Calculated properties

Formula & System & Theory & Remark & Result \\
\hline
C-substituted 2H-MoTe2 (P63/mmc, 2.08% of Te replaced, N_C = 5.4×10²⁰ cm⁻³) & periodically doped bulk layered solid, neutral dopants, cell held at the pristine r2SCAN+rVV10 size and shape, no spin-orbit interaction & r2SCAN on r2SCAN+rVV10 geometries & not checked against measurements & doping-induced valence band edge shift (aligned at the host cores) -0.089 eV; Bloch character retained by the valence band edge 84 %; C contribution to the valence band maximum 1.5 %; E_C(doped) − E_C(undoped) with the host cores aligned 0.006 eV; remaining spectral weight at the bottom of the conduction band 92 %; C character at the bottom of the conduction band 1.8 % \\
R3m γ-InSe with 6.25% Cd_In (Cd concentration 1.1×10²¹ cm⁻³) & bulk, supercell with neutral dopants, site next to 3 Se and 1 In in the lower (−z) half-layer, fixed undoped r2SCAN+rVV10 lattice, Wyckoff site symmetry 3m, spin-orbit coupling omitted & HSE06 on r2SCAN+rVV10 geometries & not checked against measurements; another form is close in energy, and other methods may prefer it & doping-induced valence band edge shift (aligned at the host cores) 0.209 eV; Bloch character retained by the valence band edge 93 %; Cd contribution to the valence band maximum 2.6 %; E_C(doped) − E_C(undoped) with the host cores aligned 0.097 eV; remaining spectral weight at the bottom of the conduction band 96 %; Cd character at the bottom of the conduction band 1.1 % \\
F-43m GaAs with [Y_Ga] = 1.4×10²¹ cm⁻³ (6.25% of Ga sites) & periodic dopants in the neutral charge state, lattice vectors of the r2SCAN-relaxed undoped host, spin-orbit effects omitted & HSE06 on r2SCAN geometries & not checked against measurements & doping-induced valence band edge shift (aligned at the host cores) -0.123 eV; Bloch character retained by the valence band edge 95 %; Y contribution to the valence band maximum 6.1 %; E_C(doped) − E_C(undoped) with the host cores aligned 0.101 eV; remaining spectral weight at the bottom of the conduction band 86 %; Y character at the bottom of the conduction band 0.4 % \\
In2O3:I (Ia-3, [I] = 4.8×10²⁰ cm⁻³, 1.04% of O sites) & periodic dopants in the neutral charge state, lattice vectors of the r2SCAN-relaxed undoped host, spin-orbit effects omitted & TASK on r2SCAN geometries & not checked against measurements & doping-induced valence band edge shift (aligned at the host cores) -0.018 eV; Bloch character retained by the valence band edge 94 %; I contribution to the valence band maximum 1.9 %; E_C(doped) − E_C(undoped) with the host cores aligned -0.023 eV; remaining spectral weight at the bottom of the conduction band 98 %; I character at the bottom of the conduction band 0.7 % \\
α-Ga2O3 (R-3c) with 1.56 at.% of the Ga sublattice occupied by Ge (6.5×10^20 cm^-3) & periodic dopants in the neutral charge state, lattice vectors of the r2SCAN-relaxed undoped host, spin-orbit effects omitted & LAK on r2SCAN geometries & not checked against measurements & doping-induced valence band edge shift (aligned at the host cores) -0.019 eV; Bloch character retained by the valence band edge 98 %; Ge contribution to the valence band maximum 0.0 %; E_C(doped) − E_C(undoped) with the host cores aligned -0.073 eV; remaining spectral weight at the bottom of the conduction band 99 %; Ge character at the bottom of the conduction band 2.0 % \\
SiC (polytype 3C, space group F-43m, dopant Mg, C-site dopant occupancy 6.25%, concentration 3.0×10²¹ cm⁻³) & periodically repeated neutral impurity with 3m point symmetry, at the pure host's r2SCAN lattice constants, SOC not included & HSE06 on r2SCAN geometries & not checked against measurements; another form is close in energy, and other methods may prefer it & doping-induced valence band edge shift (aligned at the host cores) -0.328 eV; Bloch character retained by the valence band edge 63 %; Mg contribution to the valence band maximum 0.5 % \\
GaAlAs2 (P-4m2) with Te on 3.12% of the As sites (6.8×10²⁰ cm⁻³) & ordered alloy, periodic array of neutral dopants, at the undoped r2SCAN lattice, no spin-orbit coupling & HSE06 on r2SCAN geometries & not checked against measurements & doping-induced valence band edge shift (aligned at the host cores) -0.051 eV; Bloch character retained by the valence band edge 100 %; Te contribution to the valence band maximum 2.8 %; E_C(doped) − E_C(undoped) with the host cores aligned -0.055 eV; remaining spectral weight at the bottom of the conduction band 99 %; Te character at the bottom of the conduction band 1.3 % \\
In2O3 (Ia-3) with S on 2.08% of the O sites (9.5×10²⁰ cm⁻³) & periodic array of neutral dopants, at the undoped r2SCAN lattice, no spin-orbit coupling & HSE06 on r2SCAN geometries & not checked against measurements & doping-induced valence band edge shift (aligned at the host cores) 0.003 eV; Bloch character retained by the valence band edge 95 %; S contribution to the valence band maximum 2.3 %; E_C(doped) − E_C(undoped) with the host cores aligned 0.082 eV; remaining spectral weight at the bottom of the conduction band 98 %; S character at the bottom of the conduction band 1.3 % \\
heavily doped GaP (F-43m) with 3.12% substitution of Ga by B ([B] = 7.7×10²⁰ cm⁻³) & periodic dopants in the neutral charge state, lattice vectors of the r2SCAN-relaxed undoped host, spin-orbit effects omitted & r2SCAN meta-GGA & not checked against measurements & doping-induced valence band edge shift (aligned at the host cores) 0.000 eV; Bloch character retained by the valence band edge 98 %; B contribution to the valence band maximum 0.4 %; E_C(doped) − E_C(undoped) with the host cores aligned -0.040 eV; remaining spectral weight at the bottom of the conduction band 92 %; B character at the bottom of the conduction band 2.7 % \\
F-43m AlAs with [O_As] = 1.4×10²¹ cm⁻³ (6.25% of As sites) & periodically repeated neutral impurity with 3m point symmetry, at the pure host's r2SCAN lattice constants, SOC not included & LAK on r2SCAN geometries & not checked against measurements & doping-induced valence band edge shift (aligned at the host cores) -0.048 eV; Bloch character retained by the valence band edge 79 %; O contribution to the valence band maximum 1.1 %; VBM exchange splitting ΔE_ex (minority − majority) 0.025 eV; E_C(doped) − E_C(undoped) with the host cores aligned 0.098 eV; remaining spectral weight at the bottom of the conduction band 81 % \\
F-43m GaSb with [Si_Sb] = 1.1×10²¹ cm⁻³ (6.25% of Sb sites) & periodic impurity array (q = 0), undoped r2SCAN+rVV10 latt. params., w/o SOC & TASK on r2SCAN geometries & not checked against measurements & doping-induced valence band edge shift (aligned at the host cores) 0.093 eV; Bloch character retained by the valence band edge 99 %; Si contribution to the valence band maximum 2.7 %; E_C(doped) − E_C(undoped) with the host cores aligned 0.113 eV; remaining spectral weight at the bottom of the conduction band 99 %; Si character at the bottom of the conduction band 2.3 % \\
InAlP2 (P-4m2) with 1.56% of the P sites occupied by Si (3.4×10²⁰ cm⁻³) & long-range-ordered alloy, regularly spaced neutral dopants, constrained to the pristine r2SCAN cell, no SO coupling & r2SCAN meta-GGA & not checked against measurements & doping-induced valence band edge shift (aligned at the host cores) 0.037 eV; Bloch character retained by the valence band edge 78 %; Si contribution to the valence band maximum 4.5 %; VBM exchange splitting ΔE_ex (minority − majority) -0.067 eV; E_C(doped) − E_C(undoped) with the host cores aligned 0.009 eV; remaining spectral weight at the bottom of the conduction band 100 % \\
P63mc ZnO containing 1.2×10²¹ cm⁻³ of P_Zn substitutional defects (2.78% of Zn sites) & neutral dopant superlattice, lattice fixed at the undoped r2SCAN value, C_s site, without SOC & LAK on r2SCAN geometries & not checked against measurements; another form is close in energy, and other methods may prefer it & doping-induced valence band edge shift (aligned at the host cores) 0.007 eV; Bloch character retained by the valence band edge 69 %; P contribution to the valence band maximum 0.0 %; E_C(doped) − E_C(undoped) with the host cores aligned 0.254 eV; remaining spectral weight at the bottom of the conduction band 76 %; P character at the bottom of the conduction band 8.6 % \\
F-43m ZnSe with [Ga_Zn] = 1.4×10²¹ cm⁻³ (6.25% of Zn sites) & periodic dopants in the neutral charge state, lattice vectors of the r2SCAN-relaxed undoped host, spin-orbit effects omitted & TASK on r2SCAN geometries & not checked against measurements; its carriers are neither clearly free nor bound & doping-induced valence band edge shift (aligned at the host cores) -0.027 eV; Bloch character retained by the valence band edge 99 %; Ga contribution to the valence band maximum 0.5 %; VBM exchange splitting ΔE_ex (minority − majority) 0.025 eV \\
F-43m AlSb with [Zn_Al] = 1.1×10²¹ cm⁻³ (6.25% of Al sites) & periodic impurity array (q = 0), undoped r2SCAN+rVV10 latt. params., w/o SOC & HSE06 on r2SCAN geometries & not checked against measurements & doping-induced valence band edge shift (aligned at the host cores) 0.148 eV; Bloch character retained by the valence band edge 96 %; Zn contribution to the valence band maximum 2.1 %; E_C(doped) − E_C(undoped) with the host cores aligned 0.086 eV; remaining spectral weight at the bottom of the conduction band 99 %; Zn character at the bottom of the conduction band 1.9 % \\
HfS2 (P-3m1) with 5.56% of the S sites occupied by Cl (1.7×10²¹ cm⁻³) & periodically doped bulk layered solid, neutral dopants, cell held at the pristine r2SCAN+rVV10 size and shape, no spin-orbit interaction & r2SCAN on r2SCAN+rVV10 geometries & not checked against measurements & doping-induced valence band edge shift (aligned at the host cores) -0.144 eV; Bloch character retained by the valence band edge 90 %; Cl contribution to the valence band maximum 1.4 %; E_C(doped) − E_C(undoped) with the host cores aligned -0.020 eV; remaining spectral weight at the bottom of the conduction band 97 %; Cl character at the bottom of the conduction band 0.4 % \\
Si3Ge (P-4m2) with a substitutional Se concentration of 7.5×10²⁰/cm³ (2.08% of Si lattice sites) & ordered-alloy crystal, periodically repeated neutral dopant, C2v site next to 2 Si and 2 Ge, fixed undoped r2SCAN cell, no spin–orbit coupling & r2SCAN meta-GGA & not checked against measurements; another form is close in energy, and other methods may prefer it; its carriers are neither clearly free nor bound & doping-induced valence band edge shift (aligned at the host cores) -0.101 eV; Bloch character retained by the valence band edge 96 %; Se contribution to the valence band maximum 2.2 %; E_C(doped) − E_C(undoped) with the host cores aligned -0.054 eV; remaining spectral weight at the bottom of the conduction band 95 %; Se character at the bottom of the conduction band 2.3 % \\
AlN (P63mc) with Se on 6.25% of the N sites (3.0×10²¹ cm⁻³) & periodic array of neutral dopants, at the undoped r2SCAN lattice, no spin-orbit coupling & LAK on r2SCAN geometries & not checked against measurements; the structure may be peculiar to so small a cell & doping-induced valence band edge shift (aligned at the host cores) 0.054 eV; Bloch character retained by the valence band edge 89 %; Se contribution to the valence band maximum 11 %; VBM exchange splitting ΔE_ex (minority − majority) 0.023 eV \\
GaSb (F-43m) with N on 3.12% of the Sb sites (5.5×10²⁰ cm⁻³) & periodic array of neutral dopants, at the undoped r2SCAN+rVV10 lattice, no spin-orbit coupling & LAK on r2SCAN geometries & not checked against measurements; the doped cell is a semimetal & doping-induced valence band edge shift (aligned at the host cores) -0.049 eV; Bloch character retained by the valence band edge 91 %; N contribution to the valence band maximum 1.1 % \\
Tc-substituted 2H-MoSe2 (P63/mmc, 4.17% of Mo replaced, N_Tc = 6.7×10²⁰ cm⁻³) & bulk van der Waals crystal, ordered neutral dopants, lattice fixed at undoped-host r2SCAN+rVV10 values, mm2 (C2v) site, without spin-orbit coupling & TASK on r2SCAN+rVV10 geometries & not checked against measurements; another form is close in energy, and other methods may prefer it & doping-induced valence band edge shift (aligned at the host cores) -0.025 eV; Bloch character retained by the valence band edge 97 %; Tc contribution to the valence band maximum 3.7 %; VBM exchange splitting ΔE_ex (minority − majority) 0.049 eV \\
Cl-substituted 2H-MoSe2 (P63/mmc, 2.08% of Se replaced, N_Cl = 6.7×10²⁰ cm⁻³) & layered bulk, q = 0 dopants in a periodic supercell, cell fixed at the host r2SCAN+rVV10 lattice, dopant site 3m, spin-orbit coupling not included & LAK on r2SCAN+rVV10 geometries & not checked against measurements; another form is close in energy, and other methods may prefer it; its carriers are neither clearly free nor bound & doping-induced valence band edge shift (aligned at the host cores) -0.023 eV; Bloch character retained by the valence band edge 99 %; Cl contribution to the valence band maximum 0.2 %; VBM exchange splitting ΔE_ex (minority − majority) 0.040 eV \\
F-43m BAs with [O_As] = 1.1×10²¹ cm⁻³ (3.12% of As sites) & ordered neutral dopants, lattice constants fixed at pristine r2SCAN values, dopant site symmetry mm2, SOC neglected & TASK on r2SCAN geometries & not checked against measurements; another form is close in energy, and other methods may prefer it & doping-induced valence band edge shift (aligned at the host cores) -0.122 eV; Bloch character retained by the valence band edge 72 %; O contribution to the valence band maximum 2.3 %; VBM exchange splitting ΔE_ex (minority − majority) -0.014 eV; E_C(doped) − E_C(undoped) with the host cores aligned 0.054 eV; remaining spectral weight at the bottom of the conduction band 60 % \\
Br-doped SnO2 (P42/mnm, 1.04% of O sites substituted, 5.7×10²⁰ cm⁻³) & ordered neutral dopants, lattice constants fixed at pristine r2SCAN values, dopant site symmetry mm2, SOC neglected & LAK on r2SCAN geometries & not checked against measurements; another form is close in energy, and other methods may prefer it & doping-induced valence band edge shift (aligned at the host cores) -0.007 eV; Bloch character retained by the valence band edge 96 %; Br contribution to the valence band maximum 1.1 %; E_C(doped) − E_C(undoped) with the host cores aligned -0.013 eV; remaining spectral weight at the bottom of the conduction band 98 %; Br character at the bottom of the conduction band 0.6 % \\
hexagonal MoTe2 (2H, P63/mmc) with 12.5% Re occupancy of the Mo site (1.6×10²¹ Re atoms/cm³) & bulk van der Waals crystal, ordered neutral dopants, lattice fixed at undoped-host r2SCAN+rVV10 values, mm2 (C2v) site, without spin-orbit coupling & HSE06 on r2SCAN+rVV10 geometries & not checked against measurements; another form is close in energy, and other methods may prefer it & doping-induced valence band edge shift (aligned at the host cores) -0.078 eV; Bloch character retained by the valence band edge 94 %; Re contribution to the valence band maximum 6.8 %; VBM exchange splitting ΔE_ex (minority − majority) 0.100 eV \\